{"compound": "amorphous InGaZnO4 of low density (4.75 g/cm³)", "system": "O atom (bonded to 2 Ga and 1 Zn; 3.08 Å from the defect) at interstitial H (charge -1; as a hydroxyl; nearest metals Zn at 2.3 Å, Ga at 2.3 Å, In at 2.6 Å, In at 2.8 Å and In at 2.8 Å)", "method": "LAK on r2SCAN geometries", "remark": "such values missed their lab check; a learned potential made the glass; it may ionize in a larger cell; metals trap two of the electrons, and in HSE06 such forms are almost never as stable as charge +1; includes a lasting rearrangement of the glass", "nuclear quadrupole coupling constant C_Q of ¹⁷O [MHz]": 5.73}